First-principles data

DFT (r2SCAN) run on rock-salt PbSe in Fm-3m finished: melting temperature Tm = 1293 K; vs experiment: melting point = 1065 °C (maximum melting point)
DFT (r2SCAN) run on KCl finished: melting temperature Tm = 955.1 K; vs experiment: melting point = 770 °C (rock-salt)